According to HSE06 on r²SCAN geometries, an O atom (bonded to 3 In and 1 Ga; 3.10 Å from the defect) at interstitial H (charge -1; as H on metal; nearest metals Ga at 1.8 Å, In at 2.0 Å, Ga at 2.9 Å, In at 2.9 Å and In at 3.0 Å) in amorphous InGaZnO4 (remark: such values missed their lab check; a learned potential made the glass; usually not the lowest form at this charge) has a C_Q(¹⁷O) of -1.80 MHz.